Calculated properties

* Y2ZrPd3Al3 [Amm2]: r2SCAN meta-GGA cell volume per atom 19 Å^3/atom
* BiBO₃ (bismuth orthoborate) [P2₁/c, #14]: r2SCAN+rVV10 enthalpy of formation -2.0 eV per atom
* Er₂SiBr₂ [P3̄m1, #164], temperature: 300, mass of: Si, mass: 72.6: Boltzmann equation in r2SCAN+rVV10, with Si's mass set to 72.6 r²SCAN BTE mode-averaged phonon linewidth normalized by frequency at room temperature with mass substitution on one element 0.78 %, wave-like tunneling fraction of the lattice thermal conductivity at room temperature from the Boltzmann transport equation in r2SCAN with the mass of one element altered 0.73 %, r2SCAN BTE 4ph share of heat-carrying phonon scattering at room temperature with mass substitution on one element 8.0 %, phonon MFP at 50% κL accumulation at room temperature from the r2SCAN BTE with the atomic mass of one element modified 36.4 nm
* ZnAl2Te4 [I-4], temperature: 300, grain: 20: Boltzmann equation in PBEsol mean κL at room temperature (BTE, PBEsol) 4.57 W/(m K), smallest eigenvalue of κ_lat (PBEsol, phonon BTE, T = 300 K) 4.50 W/(m K), ratio of highest to lowest directional lattice thermal conductivity at room temperature from the Boltzmann transport equation with PBEsol 1.05, PBEsol-BTE average phonon linewidth normalized by frequency at room temperature 0.90 %, coherence fraction κC/κL at room temperature (PBEsol, BTE) 1.00 %, orientation-averaged lattice thermal conductivity κ_lat including grain-boundary scattering (d = 20 nm, T = 300 K, PBEsol-BTE) 1.43 W/(m K)
* CaLaCrMoO₆ [Pc, #7]: r2SCAN meta-GGA net magnetic moment μ 0.1 Bohr magnetons per atom
* Zr₂NbC₂ [C2/m, #12]: r2SCAN meta-GGA cell volume per atom 15 Å^3/atom
* Ca₃NiSn₃ (201̄) surface [C2/m, #12], without spin polarization: DFT-LDA surface energy 0.6 J/m²
* CuSbS [Pnma, #62]: Boltzmann equation in r2SCAN (remark: without scattering by electrons) max-to-min anisotropy ratio of the phonon thermal conductivity at room temperature from r²SCAN BTE calculations 1.88, lowest directional κL at room temperature (r2SCAN, phonon BTE) 3.29 W/(m K), Tr(κL)/3 at room temperature from DFT (r2SCAN) and the Boltzmann transport equation 4.34 W/(m K)
* Bi6CoO12 [P-1]: r2SCAN meta-GGA maximum magnetic moment on an individual atom 2.03 μB, μ0M 0.00 T, energy change from FM to the most stable non-FM ordering -4 meV per magnetic atom
* Hf₃CSb [Cmcm, #63]: r2SCAN meta-GGA mass density 12.38 g/cc, formation energy ΔEcp relative to the most competing phases -32 meV per atom, cohesive energy per atom 6.69 eV per atom, DOS at the Fermi level 0.39 per eV per atom
* Cu2ZnGeTeS3 [Cm]: derived from AMSET without the carriers' screening of phonons (r2SCAN's bands fitted to HSE06's, with spin-orbit coupling), and from the phonons' Boltzmann equation (r2SCAN) maximum n-type thermoelectric figure of merit at room temperature using the computed κL 0.0319
* Nd₂Zn₁₅Ge₂ [R3̄m, #166]: r2SCAN meta-GGA enthalpy of formation -0.2 eV per atom
* Cu₂CdO₄ [I4₁/a, #88]: AMSET without the carriers' screening of phonons (r2SCAN's bands fitted to HSE06's, with spin-orbit coupling) relative contribution of polar optical phonons to electron scattering in the pure crystal at 600 K 98 %, n-type power factor anisotropy at 600 K (AMSET, best-axis peak over worst-axis value at the same doping) 1.5, (S²σ)_max along the best-performing axis (n-type, T = 600 K, AMSET) 15.4 μW/(cm K²), electrical conductivity at an electron concentration of 10¹⁹ cm⁻³ and 600 K (AMSET) 14 S/cm, electron mobility at n = 10¹⁹ cm⁻³ and 600 K (AMSET) 9 cm²/(V s)
* Sc₄Pt₃Al₁₆ (113) surface [P4/mmm, #123]: r2SCAN meta-GGA surface energy 1.4 J/m²
* chalcopyrite ZnSiSb₂: strained cells' stresses (r2SCAN+rVV10) input longitudinal modulus for the AMSET calculation 106 GPa
* BaZnO₂ (barium zincate) [P3₁21, #152]: r2SCAN meta-GGA mass density 5.79 g/cc, formation energy ΔEcp relative to the most competing phases -11 meV per atom, cohesive energy per atom 4.54 eV per atom